Computed values

Compound, Symmetry, System, Method, Result
Ag-Ni-Cu-Al compound AgNiCu2Al4, Pmmm, (001) plane strained biaxially by +3%, PBE, distance from silver to the furthest atom in its first coordination sphere 3.088 Å; out-of-plane strain normal to (001) -4.341 %
WTaAg2, Imm2, at 6 GPa, PBEsol, distance from silver to the furthest atom in its first coordination sphere 3.316 Å; volumetric change -3.309 %
Ag-In-Sn compound Ag6InSn, Pmm2, -, r²SCAN, distance from silver to the furthest atom in its first coordination sphere 3.091 Å
AgAsO2, C2, +1.5% uniaxial strain along [001], PBEsol, distance from silver to the furthest atom in its first coordination sphere 2.619 Å; strain averaged over the two transverse directions -0.423 %
rubidium silver antimonide (Rb2AgSb), Cmcm, (100) plane strained biaxially by -0.8%, PBEsol, distance from silver to the furthest atom in its first coordination sphere 2.670 Å; out-of-plane strain normal to (100) 0.375 %
Ag5CuSn2, Pmm2, -, PBE, distance from silver to the furthest atom in its first coordination sphere 3.112 Å
Mo-Ag compound MoAg, Cmmm, +1.5% strain applied along the [100] axis, PBEsol, distance from silver to the furthest atom in its first coordination sphere 3.403 Å
sodium silver chloride (Na3Ag2Cl5), C2/m, +0.75% strain applied along the [001] axis, PBE, distance from silver to the furthest atom in its first coordination sphere 2.818 Å; strain averaged over the two transverse directions -0.261 %
W4Ag, Fmmm, +2.4% biaxial strain in the (001) plane, PBE, distance from silver to the furthest atom in its first coordination sphere 3.303 Å; out-of-plane strain normal to (001) -1.954 %
Ag5In3Sb4, Pmm2, -0.8% biaxial strain in the (001) plane, PBEsol, distance from silver to the furthest atom in its first coordination sphere 3.386 Å; out-of-plane strain normal to (001) 1.080 %
Ag2HfMoF12, Cmmm, -1% uniaxial strain along [010], rev-vdW-DF2, distance from silver to the furthest atom in its first coordination sphere 2.467 Å; strain averaged over the two transverse directions 0.129 %
Ag-Cu-Sn compound Ag3Cu3Sn2, Pmm2, (001) plane strained biaxially by -2%, PBEsol, distance from silver to the furthest atom in its first coordination sphere 3.097 Å; out-of-plane strain normal to (001) 3.161 %